Q: What does DFT-HSE06 give for half-Heusler ScNiBi (F-43m)?
A: The calculated smallest direct gap is 1.30 eV.

Q: What does r²SCANh give for Li2TiMoO6 (R3)?
A: The calculated smallest direct gap is 4.02 eV, the calculated band gap including spin-orbit coupling is 3.80 eV, the calculated density is 4.24 g/cm³ and the energy relative to competing phases is 55 meV/atom.